DFT results

α-cristobalite SiO2(101) with a single-silanol density of 4.9 nm⁻², band of the Sn-O stretch of OH bonded to Hf and Sn (one mode per cell) at the reacting site after the step Sn-O-H* + HfCl4 → Sn-O-HfCl3* + HCl (earlier: SnCl4 binds at O-H and loses Cl as HCl, then H2O replaces the grafted group's Cl with OH, releasing HCl (three times)), 1.6 nm² supercell by rev-vdW-DF2 (remark: the product may have lower forms) -> mean length of the bonds involved in the stretch 2.100 Å